First-principles data

## orthorhombic Al₅MoRu₆ [Immm, #71]
PBEsol results
remark: doubtful: it relaxed to a cell whose proportions differ from the given one's by over 8%
near-Fermi-level density of states (DOS, window half-width ≈ 0.4 eV): 0.542 states/eV per atom

## tetragonal TaTi₈ [I4/mmm, #139], (110) facet, film thickness 18.4 Å
MACE-MPA-0 (machine-learned potential) results
specific surface energy: 1.47 J/m2

## monoclinic AlAs₆Ga₃In₆P₄ [Pm, #6]
MACE-MPA-0 (machine-learned potential) results
bulk modulus: 60 GPa

## Hf3Mn2Fe [P4/mmm], (101) surface, 11.8 Å film
WC results
remark: doubtful: it includes the strain energy of another functional's geometry
specific surface energy: 2.60 J/m2

## RbFeS2O8 [P-3], Cl substituting for O (4-fold site), 1 in 24
r2SCAN+rVV10 results
remark: not the ground state
total spin magnetic moment of the cell: 14 μ_B
maximum atom-resolved spin moment: 3.937 μ_B

## AuIn2 [Fm-3m], Ag substituting for In, 12.5% Ag
PBEsol+D3(BJ) results
near-Fermi-level density of states (DOS, window half-width ≈ 0.4 eV): 0.360 states/eV per atom

## tetragonal HfN₄NbTi₂ [P4mm, #99], neutral Ti antisite on the Nb site, 32-atom host supercell, chemical potentials taken from the elemental phases
PBEsol results
formation energy: -1.45 eV

## thortveitite-type Ge₂O₇Sc₂, substitutional C on the Ge site, 1 out of 6
r2SCAN results
substitution energy: 3.25 eV

## cubic CaO₄Rh₃ [Pm3̄n, #223], substitutional F on the O site, 1 out of 16
PBEsol results
substitution energy: 0.14 eV

## ZrNbNO3 [P21], (100) surface, 14.9 Å film
WC results
CBM depth below vacuum: 4.17 eV

## orthorhombic AsBiSe [Pnma, #62], substitutional Te on the As site, 1 out of 8
r2SCAN results
substitution energy: 0.17 eV

## Tl2HgBr4 [C2/m], (001) surface, 7.4 Å film
HSE06 results
CBM depth below vacuum: 2.89 eV